{"compound": "hydroxylated monoclinic ZrO2 (-111) facet with 4.5 μ-OH groups per nm²", "system": "C atom (bonded to 3 H and Al; C-Al 1.99 Å) of intact adsorbed AlMe2(OiPr), surface coverage 0.75 nm⁻²", "method": "PBEsol ΔSCF on r²SCAN+rVV10 geometries", "remark": "not checked against measurements; a bond of the surface opens", "C 1s core-level shift (CLS) referenced to C coordinated by 3 H and Al in the free Al(CH3)2(OiPr) molecule [eV]": -1.51}
{"compound": "fluorinated (001) surface of monoclinic HfO2 with a bridging F coverage of 7.6 nm⁻²", "system": "C atom (in C5HF6O2; bonded to 3 F and C; C-F 1.33 to 1.34 Å, C-C 1.54 Å) of reacted hexafluoroacetylacetone (enol) (split into C5HF6O2 (on Hf) and H (on O)), surface coverage 0.95 nm⁻²", "method": "HSE06 ΔSCF on r²SCAN+rVV10 geometries", "remark": "not checked against measurements; one of several forms of this termination; the surface is metastable, as it has a lower form; other products may be lower", "C 1s binding energy shift relative to gas-phase Hhfac (C bonded to 3 F and C, at 1.32, 1.34, 1.35 and 1.54 Å from its heavy neighbors) [eV]": -0.73}
{"compound": "SiO2 on 4H-SiC(11-20)", "system": "C atom (bonded to 1 C at 1.56 Å and 3 Si at 1.92 to 1.95 Å; 1.7 Å from the defect's centre; 5.5 Å into the 4H-SiC from the interface) at a Si vacancy (charge +1; spin moment 1 μB; 6.8 Å into the 4H-SiC from the interface) in a stack", "method": "PBEsol ΔSCF on HSE06 geometries", "remark": "atoms' shifts narrowly missed their lab check; one small model of the interface; the mean of any spin-split line; atoms move off their sites", "C 1s CLS vs. the mean BE inside defect-free 4H-SiC [eV]": 1.03}
{"compound": "(0001)-oriented hexagonal La2O3 with a hydroxylated surface carrying 10.0 OH sites per nm²", "system": "C atom (bonded to H and 2 C) of intact adsorbed hexafluoroacetylacetone (enol), surface coverage 0.83 nm⁻²", "method": "PBEsol ΔSCF on r²SCAN+rVV10 geometries", "remark": "not checked against measurements; one of several forms of this termination; the surface is metastable, as it has a lower form; a bond of the surface opens; a little less sure, as it converged slowly", "C 1s core-electron binding energy shift (ΔCEBE) relative to C bonded to H and 2 C in the free Hhfac molecule [eV]": -3.93}